{"formula": "pristine Pt(111) surface", "case": "reaction TaCl5 → TaCl4* + Cl* (dissociative adsorption), slab model with a 1.07 nm² lateral cell", "xc": "r2SCAN+rVV10", "remark": "its electronic state is in doubt", "net charge of the reacting Pt atom from Bader analysis of the transition state [e]": -0.29, "net charge of the reacting Ta atom from Bader analysis of the transition state [e]": 2.34, "net charge of the reacting Cl atom from Bader analysis of the transition state [e]": -0.41}